At the r²SCAN with the gap of HSE06, with independent particles level, chalcopyrite AgGaTe2 shows a maximum refractive index over all polarization directions at a wavelength of 1550 nm of 3.12.
According to r2SCAN meta-GGA, monoclinic C5 Hf6 O1 (C2/m) has a net magnetization of 0.00 μB/atom.
At the r²SCAN+rVV10 level, orthorhombic Bi1 La1 Se3 (Cmcm) shows a mass density of 6.85 g/cc, a signed distance to the hull of all other phases (positive above) of 28 meV/atom and a cohesive energy of 4.35 eV atom⁻¹.
According to r²SCAN+rVV10, with independent particles, BaNiS2 (P4/nmm) has an extinction coefficient κ of the film at a wavelength of 365 nm of 0.72 and a real part of the film's complex refractive index at 365 nm of 2.49.
According to r²SCAN+rVV10, tetragonal Ga1 Nd1 Sb2 (I-42d) has a rigidity modulus of 38 GPa and an E-modulus of 96 GPa.
According to r²SCAN+rVV10, orthorhombic Cs1 Cu1 S4 Sm2 (Cmcm) has a formation energy of -1.92 eV atom⁻¹.
At the Boltzmann equation in r²SCAN level, orthorhombic Be1 Ca1 O2 (P212121) (temperature: 300) shows an average κL at room temperature (BTE, r2SCAN) of 5.02 W/m·K, a worst-direction phonon thermal conductivity kph at room temperature (Boltzmann transport, r2SCAN) of 4.84 W/m·K, a ratio of maximum to minimum directional lattice thermal conductivity at room temperature from the Boltzmann transport equation with the r2SCAN functional of 1.11, a mean relative phonon linewidth at room temperature (r2SCAN) of 2.5 % and a relative coherence contribution to the lattice thermal conductivity at room temperature (r2SCAN) of 12.81 %.
At the r2SCAN meta-GGA level, cubic Ag1 Hg12 (Im-3) shows a formation energy of 0.02 eV atom⁻¹.